DFT results

r2SCAN on HSE06 geometries gives Al on Zr's site next to La on Hf's site in HfZrO4 [Pc] (polar orthorhombic phase, Hf and Zr in alternate (001) planes, charge -1, spin 1/2, about C1 symmetry, nucleus: Zr with 7 O at 2.02 to 2.36 Å, 3.66 Å from the atom with the most spin) (remark: this charge is never the stable one) a ⁹¹Zr nuclear quadrupole coupling constant (NQCC) of -28.4 MHz and a Voronoi spin population of the atom of -0.002 electrons.
HSE predicts that Os_Zr in monoclinic ZrO2 (charge +1, spin 3/2, about C1 symmetry, nucleus: Zr with 7 O at 2.04 to 2.35 Å, 3.38 Å from the atom with the most spin) (remark: not checked against measurements) has a ⁹¹Zr nuclear quadrupole coupling constant (NQCC) of -29.7 MHz and an asymmetry parameter of the electric-field-gradient (EFG) tensor of 0.40.